Calculated properties

mBEEF gives CsNaH2 [R3m] a heat of formation of -0.17 eV/atom.
PET-OMat-S (machine-learned potential) predicts that KTaAs2 [I-42d, #122] (under biaxial strain of +1.6% in the (001) plane, other dimensions fixed) has a softest optical mode frequency at q = 0 (negative if unstable) of 29.04 cm-1.